Simulation summary

Formula; Space group; Case; Theory; Remark; Result
the reaction TiCpCl3* → Ti(cyclo[CCHCHCHCH])Cl3* + H* on Si-terminated TiSi(210) (axes b < c < a); -; -; optB88-vdW//rev-vdW-DF2; "this method puts whole depositions too far uphill; a bond is so stretched that an adsorbate may be little more than its pieces"; energy of reaction with all species adsorbed separately -0.17 eV
c-silicon; -; Al–Co complex (Al(Si)–Co(i)), in its lowest form at each charge; HSE06; -; "hydrostatic strain-induced shift in formation energy for charge state q = 0 at ΔV/V = -1.5% 76 meV; hydrostatic strain-induced shift in formation energy for charge state q = 0 at ΔV/V = +1.5% -74 meV; strain-induced change in formation energy of the defect in charge state 0, most favourable orientation, (001) biaxial strain of -2% 123 meV; strain-induced change in formation energy of the defect in charge state 0, most favourable orientation, (001) biaxial strain of +2% -129 meV; formation enthalpy change of the defect in charge state 0 with uniaxial loading along [110] to -1% strain, preferred orientation 21 meV; formation enthalpy change of the defect in charge state 0 with uniaxial loading along [110] to +1% strain, preferred orientation -38 meV"
dissociative attachment process e + GaH3(CO) → H⁻ + GaH2(CO) in the gas phase; -; -; r2SCAN-D4//ωB97X-D3(BJ); not checked against measurements; 0 K thermochemical threshold energy 2.22 eV
a free-standing (-101) film of 8 cation layers cut from monoclinic (P21/c) HfO2; -; with 1 HF taken up on each face per 35 Å² cell; PBEsol on r2SCAN+rVV10 geometries; "not checked against measurements; sensitive to the arrangement of H"; absolute electrostatic potential energy difference between the vacuum regions on either side of the slab 0.01 eV
InP (indium phosphide); F-43m, #216; under a constant hydrostatic tension of 2 GPa, in tension along [100], other stresses relaxed, stress and strain counted from the hydrostatic state; r²SCAN; -; "strain enthalpy at 30% tensile strain 457.5 meV atom⁻¹; strain enthalpy at 32.5% tensile strain 525.2 meV atom⁻¹; strain enthalpy at 35% tensile strain 593.5 meV atom⁻¹; strain enthalpy at 37.5% tensile strain 661.4 meV atom⁻¹; strain enthalpy at 40% tensile strain 727.6 meV atom⁻¹"
breakdown of CHNH already adsorbed on platinum (111) into CH* and NH*; -; -; harmonic transition-state theory on rev-vdW-DF2; this method missed its lab check on barriers; "200 °C forward rate constant, log10(k/s⁻¹) -4.9; 300 °C forward rate constant, log10(k/s⁻¹) -1.8; 400 °C forward rate constant, log10(k/s⁻¹) 0.4; log₁₀(k_−1/s⁻¹), reverse step, per site with θ = 1 for each reacting adsorbate, T = 300 °C -4.6"
wurtzite AlN co-doped with Mg (4.17% of cation sites) and Hf (4.17% of cation sites); -; stress-free, one quasi-random Al44Mg2Hf2N48 cell; r2SCAN+rVV10; -; "effective coordination number (ECN) of Al 4.0; d_mean(Al), bond length 1.893 Å; effective coordination number (ECN) of Mg 4.0; d_mean(Mg), bond length 2.041 Å; effective coordination number (ECN) of Hf 4.0; d_mean(Hf), bond length 2.030 Å"
amorphous InGaZnO4 of low density (5.53 g/cm³); -; "O atom (bonded to 2 Ga; to 2 Ga and 1 Zn without the defect; 2.57 Å from the defect) at an O vacancy (charge +2; the missing O was bonded to 1 In, 2 Ga and 1 Zn; nearest metals In at 2.4 Å, Ga at 2.5 Å, Zn at 2.5 Å, Ga at 2.7 Å and Ga at 3.3 Å)"; LAK on r2SCAN geometries; "such values missed their lab check; a learned potential made the glass; the sign means little, as η is near 1"; NQCC C_Q for ¹⁷O 4.28 MHz
amorphous In-Zn-O with In:Zn = 1:3; -; O atom (bonded to 2 In and 2 Zn at 1.91 to 2.33 Å), defect-free, quenched sample 3; r2SCAN with semicore states; "such values missed their lab check; a learned potential made the glass"; NQCC C_Q for ¹⁷O -2.69 MHz
α-Al2O3; R-3c; F migration by the vacancy mechanism, path: the lowest for long-range travel, on O's site, paired with a vacancy of O, charge +3; PBEsol; "the pair may not be bound; not checked against measurements"; barrier height for migration 1.42 eV
gas-phase dissociation ZnCpCl⁻ (rearranged) → ZnCp⁻ + Cl; -; -; ωB97M-V//ωB97X-D3(BJ); not checked against measurements; E_diss at 0 K 3.19 eV
one Xe atom on free-standing pristine hexagonal bilayer SiO2; -; -; r2SCAN+rVV10; -; zero-point energy correction at the permeation transition state relative to the free gas 0.022 eV